{"compound": "ordered Sr0.8Ba0.2Te", "space_group": "I4/mmm", "method": "optB88-vdW", "hole eff. mass (directional harmonic avg.) [mₑ]": 0.352}
{"compound": "InNi4Sc", "space_group": "Cmmm", "method": "optB86b-vdW", "enthalpy of formation [eV per atom]": -0.27}
{"compound": "TaTl2NaO4", "space_group": "Cm", "method": "GGA-PBEsol", "polycrystalline transverse sound velocity [km/s]": 1.266, "Debye temperature from elastic wave velocities [K]": 159.0}
{"compound": "BaO4", "space_group": "C2/c", "method": "GGA-PBEsol", "Debye temperature from elastic wave velocities [K]": 240.8}
{"compound": "Al4N2PAs", "space_group": "Cm", "method": "optPBE-vdW", "V/N [A^3/atom]": 15.9}
{"compound": "AuK5Br4", "space_group": "C2/m", "method": "PET-OMAD-S (machine-learned potential)", "remark": "without LO-TO splitting", "highest phonon wavenumber at q = 0 (without LO–TO splitting) [1/cm]": 128}
{"compound": "Au2HfSc2", "space_group": "P-3m1", "method": "PET-MAD-S 1.6 (machine-learned potential)", "remark": "without LO-TO splitting", "highest phonon wavenumber at q = 0 (without LO–TO splitting) [1/cm]": 226}
{"compound": "PtAgZn6", "space_group": "P-6m2", "method": "PET-OMAD-S (machine-learned potential)", "lowest Γ-point phonon frequency excluding acoustic modes (imaginary reported as negative) [1/cm]": 80.18}
{"compound": "CdMg3S3Se", "space_group": "R3m", "method": "GGA-PBEsol", "ε(0)": 7.5}
{"compound": "Cu3RuLa2", "space_group": "R-3m", "method": "r2SCAN meta-GGA", "ab-plane electron-phonon resistivity at 300 K [uOhm cm]": 96.54, "phonon-induced electrical resistivity in the c direction at 300 K [uOhm cm]": 124.7, "electron-phonon coupling parameter": 1.769, "electronic mean free path ℓ at 300 K [nm]": 1.969}
{"compound": "ordered GaInTe2.5Se0.5", "space_group": "Cm", "method": "HSE06+D3(BJ)", "lowest Γ-point phonon frequency excluding acoustic modes (imaginary reported as negative) [1/cm]": 28.52}
{"compound": "ferroelectric NbLiO3", "space_group": "R3c", "system": "+2% biaxial strain in the (0001) plane, other dimensions held", "method": "BLYP", "computed bandgap energy [eV]": 3.24, "expt.": "unstrained NbLiO3 (trigonal, R3c): band gap = 4.2 eV (single crystal)"}
{"compound": "SnHf3Se8", "space_group": "P-3m1", "method": "r²SCAN+D3(BJ)", "DOS within ~0.4 eV of EF [states/eV per atom]": 0.163, "ΔE_mix vs. P-3m1 SnSe2 and P-3m1 HfSe2 [meV per atom]": 42.63}
{"compound": "HfVF6", "space_group": "Fm-3m", "method": "QSGW", "computed bandgap energy [eV]": 6.89}
{"compound": "VWTe4", "space_group": "P-6m2", "method": "HSE06 hybrid DFT", "remark": "doubtful", "hole eff. mass (directional harmonic avg.) [mₑ]": 1.307}
{"compound": "rock-salt TlCl", "space_group": "Fm-3m", "method": "WC", "hole eff. mass (directional harmonic avg.) [mₑ]": 0.408, "expt.": "TlCl (Pm-3m): hole mass = 0.58 m_e (along [100], polaron mass, X point, parallel to 100, cyclotron resonance)"}
{"compound": "Al3NPAs", "space_group": "Imm2", "system": "+1% uniaxial strain along [010]", "method": "WC", "computed bandgap energy [eV]": 0.44}
{"compound": "GaCd2LiS4", "space_group": "I-42m", "system": "-3% biaxial strain in the (001) plane", "method": "PET-OMat-S (machine-learned potential)", "remark": "without LO-TO splitting", "highest phonon wavenumber at q = 0 (without LO–TO splitting) [1/cm]": 356}
{"compound": "HfNbSi", "space_group": "Ima2", "method": "GGA-PBEsol", "remark": "without LO-TO splitting", "highest phonon wavenumber at q = 0 (without LO–TO splitting) [1/cm]": 385}
{"compound": "Nb4Ti", "space_group": "R-3m", "method": "OFR2", "DOS within ~0.2 eV of EF [states/eV per atom]": 1.484}
{"compound": "SrCaAg2Zn2Si4", "space_group": "C222", "method": "GGA-PBEsol", "lowest Γ-point phonon frequency excluding acoustic modes (imaginary reported as negative) [1/cm]": 78.23}
{"compound": "GaIrV", "space_group": "I4mm", "method": "DFT-LDA", "DOS within ~0.2 eV of EF [states/eV per atom]": 0.792, "average band velocity magnitude at EF [10⁵ m/s]": 2.897}
{"compound": "CaMgSe2", "space_group": "C2/m", "method": "r²SCAN+D3(BJ)", "average electron effective mass [mₑ]": 0.26}
{"compound": "Sr2YScAg2Se6", "space_group": "Cm", "method": "GGA-PBEsol", "hole eff. mass (directional harmonic avg.) [mₑ]": 0.310, "arithmetic mean of the Voigt and Reuss shear moduli [GPa]": 26.90, "modulus of elasticity (Hill average) [GPa]": 69.81, "polycrystalline Poisson's ratio ν (Hill average)": 0.297, "isotropic aggregate VP [km/s]": 4.056}